| Crystal | Space group | Theory | Bulk modulus B_0 [GPa] |
|---|---|---|---|
| K₂MgSnTe₄ (potassium magnesium tin telluride) | I4̄2m | DFT-PBEsol | 19 |